Computed values

formula  symmetry  case  measured  functional  remark  result
P  Cmce  neutral P vacancy, 24-atom cell  -  LDA  -  density of states within about 0.4 eV of the Fermi level 0.158 states/eV per atom
orthorhombic Al$_3$PAs$_2$  C222  neutral Al antisite on the As site (Al$_{As}$) (site 1 of 3), 24-atom cell, chemical potentials of the pure elements  -  MACE-MPA-0 (machine-learned potential)  -  formation energy 2.61 eV
orthorhombic Nb$_4$PbCaBa$_2$O$_{12}$  Fmmm  neutral Nb monovacancy (V$_{Nb}$), calculated in a cell of 40 atoms  -  r²SCAN  -  mean outward shift of the defect site's first shell of neighbours 0.140 Å; largest shift of a host atom 0.537 Å
Bi$_5$SbTe$_2$Se$_7$  -  sheet  -  HSE06  -  calculated band gap 1.23 eV
B1 zinc monoxide  -  (001)-oriented surface, film 10.7 angstroms in thickness  bulk ZnO (P63mc): band gap = 3.25 eV (direct)  PBEsol+D3(BJ)  -  calculated smallest direct gap 2.615 eV
Mg2AsH  P4/mmm  Te substituting for As, 1 in 8  -  PBE+D4  -  substitution energy 0.19 eV
rock salt lead monoselenide  Fm-3m  (001)-oriented surface, film 18.6 angstroms in thickness  -  GGA-PBE  -  surface energy 0.16 J/m2
Cd4SSeTe2  No. 25  -  -  WC  -  electron effective mass 0.05 m_e
cubic AlZnPdSc  F-43m  -  -  GGA-PBEsol  doubtful: it includes the strain energy of another functional's geometry  formation energy -0.67 eV/atom
willemite-II trisilicon tetranitride  -  Ce incorporated on the Si sublattice (Ce$_{Si}$), 1 of 24 replaced  -  GGA-PBEsol  -  substitution energy 1.90 eV
tetragonal YGe$_2$NbO$_8$  I-4  Si incorporated on the Ge sublattice (Si$_{Ge}$) (site 1 of 2), 1 of 4 replaced  -  GGA-PBE  doubtful: it includes the strain energy of another functional's geometry  substitution energy -2.99 eV
zinc blende aluminium nitride  -  neutral N self-interstitial (N$_{i}$), calculated in a cell of 54 atoms  -  GGA-PBEsol  doubtful  net spin moment of the cell 1 μB
Cu2Sb  P4/nmm  Ga substituting for Sb, 1 in 8  -  AM05  -  density of states within about 0.4 eV of the Fermi level 0.318 states/eV per atom
orthorhombic CoRuV$_2$Si$_2$  Pmn2$_1$  (100)-oriented surface, film 5.5 angstroms in thickness  -  RPBE  -  work function 4.33 eV
Fe$_3$Mn$_2$  -  (100) film, roughly 10 Å in thickness, a {211} face of the cubic parent, outermost manganese substituted with chromium  -  PW91  doubtful  density of states within about 0.2 eV of the Fermi level 1.552 states/eV per atom
Zr2Ga  I4/mcm  (101) surface, 4.2 Å film  -  GGA-PBEsol  -  surface energy 1.87 J/m2
cubic caesium aluminate (CsAlO$_2$)  Fd-3m  neutral O monovacancy (V$_{O}$), calculated in a cell of 32 atoms  -  HSE06@PBE  -  calculated widest gap near the Fermi level 3.801 eV; calculated gap between filled and empty levels 3.801 eV
orthorhombic WTi$_2$Si$_6$  C222  -  -  PET-MAD-S 1.6 (machine-learned potential)  -  formation energy -0.44 eV/atom
orthorhombic carbon (C)  Fmmm  sheet, 2 monolayers  -  LDA  doubtful: the reference from which the result counts may be unsound  cleavage energy 0.14 J/m2
tetragonal ordered Sc$_{0.8}$Al$_{0.2}$N  I4/m  (110)-oriented surface, film 4.9 angstroms in thickness  -  GGA-PBEsol  -  electron affinity 2.08 eV
Mg2CdZnO4  P3m1  -  -  GGA-PBE  -  elastic constant C13 81.75 GPa; elastic constant C33 180.4 GPa; elastic constant C44 31.76 GPa; Poisson's ratio (Hill average) 0.351; longitudinal speed of sound in a polycrystal 5.923 km/s; transverse speed of sound in a polycrystal 2.836 km/s
cubic IrCo$_3$  Pm-3m  -  -  r²SCAN  -  magnetic moment 1.73 μB/atom
B3 beryllium selenide  -  neutral Li interstitial (Li$_{i}$), calculated in a cell of 32 atoms  -  r²SCAN  doubtful  net spin moment of the cell 0.352 μB; largest spin moment on one atom 0.007 μB
monoclinic ordered Sc$_{0.5}$Al$_{0.5}$N  C2/m  (010)-oriented surface, film 6.0 angstroms in thickness  -  GGA-PBEsol  -  ionization potential 3.89 eV
monoclinic Sc$_3$GaBAl$_3$N$_8$  Pm  -  -  r²SCAN  -  volume 11.5 Å³/atom
trigonal Co$_2$Ir  P-3m1  neutral H interstitial (H$_{i}$), calculated in a cell of 27 atoms  -  GGA-PBEsol  not the ground state  density of states within about 0.4 eV of the Fermi level 1.279 states/eV per atom; spin polarisation near the Fermi level -23.68 %; net spin moment of the cell 29.48 μB; largest spin moment on one atom 1.643 μB
CrTaSe4  P-6m2  Mo substituting for Ta, 1 in 4  -  rev-vdW-DF2  doubtful  density of states within about 0.4 eV of the Fermi level 0.427 states/eV per atom
HfSn2S6  C2/m  sheet, 2 layers  -  PBE+D3(BJ)  -  electron affinity 5.62 eV
MnFe2Co2  C2/m  (001) surface, 13.3 Å film  -  GGA-PBEsol  -  surface energy 2.96 J/m2
monoclinic SnTiSe$_4$  P2/m  Bi incorporated on the Se sublattice (Bi$_{Se}$) (next to 1 Sn and 2 Ti), 1 of 16 replaced  -  r2SCAN+D3(BJ)  -  density of states within about 0.4 eV of the Fermi level 0.249 states/eV per atom
1T-SnSSe  -  sheet, 5 monolayers  -  LDA  doubtful  ionization potential 5.45 eV
monoclinic ordered TaBr$_{2.5}$Cl$_{1.5}$  Cm  -  -  PBE+D3(BJ)  -  electron effective mass 1.80 m_e